{"compound": "CoNi2Te2", "space_group": "Ibam", "method": "r2SCAN", "permittivity at 633 nm (ε1)": -5.5, "permittivity at 633 nm (ε2)": 21}
{"compound": "AlSc4C2Sb", "space_group": "P-6m2", "method": "r2SCAN", "permittivity at 633 nm (ε1)": -2.3, "permittivity at 633 nm (ε2)": 13}
{"compound": "Ni3Sc", "space_group": "P6_3/mmc", "method": "r2SCAN", "permittivity at 633 nm (ε1)": -4.4, "permittivity at 633 nm (ε2)": 31}
{"compound": "PdYAs2", "space_group": "I4/mmm", "method": "r2SCAN", "permittivity at 633 nm (ε1)": -3.3, "permittivity at 633 nm (ε2)": 11}
{"compound": "Zn6YCa2", "space_group": "P6/mmm", "method": "r2SCAN", "permittivity at 633 nm (ε1)": -13, "permittivity at 633 nm (ε2)": 8.2}
{"compound": "TaNb3Ru2", "space_group": "Cmmm", "method": "r2SCAN", "permittivity at 633 nm (ε1)": -4.8, "permittivity at 633 nm (ε2)": 42}
{"compound": "Zn4Au2Ca", "space_group": "P4_2/mnm", "method": "r2SCAN", "permittivity at 633 nm (ε1)": -11, "permittivity at 633 nm (ε2)": 21}
{"compound": "Zn11Mg3", "space_group": "Immm", "method": "r2SCAN", "permittivity at 633 nm (ε1)": -21, "permittivity at 633 nm (ε2)": 27}
{"compound": "Ni2FeCr", "space_group": "I-4m2", "method": "r2SCAN", "permittivity at 633 nm (ε1)": -2.6, "permittivity at 633 nm (ε2)": 37}
{"compound": "RhFe2", "space_group": "P4/mmm", "method": "r2SCAN", "permittivity at 633 nm (ε1)": 7.2, "permittivity at 633 nm (ε2)": 26}
{"compound": "Pd2MgCa2", "space_group": "C2/c", "method": "r2SCAN", "permittivity at 633 nm (ε1)": -9.6, "permittivity at 633 nm (ε2)": 8.9}
{"compound": "Bi2SnIn2", "space_group": "C2/m", "method": "r2SCAN+rVV10", "permittivity at 633 nm (ε1)": -20, "permittivity at 633 nm (ε2)": 20}
{"compound": "Mn4Ir2GaSi", "space_group": "P-4m2", "method": "r2SCAN", "permittivity at 633 nm (ε1)": 7.8, "permittivity at 633 nm (ε2)": 21}
{"compound": "Ba2Pd3AgSb4", "space_group": "P-4m2", "method": "r2SCAN+rVV10", "permittivity at 633 nm (ε1)": -4.0, "permittivity at 633 nm (ε2)": 7.7}
{"compound": "AgPt3Ca4", "space_group": "R-3m", "method": "r2SCAN", "permittivity at 633 nm (ε1)": -9.8, "permittivity at 633 nm (ε2)": 17}
{"compound": "RhMgSm4", "space_group": "F-43m", "method": "r2SCAN", "permittivity at 633 nm (ε1)": -0.41, "permittivity at 633 nm (ε2)": 22}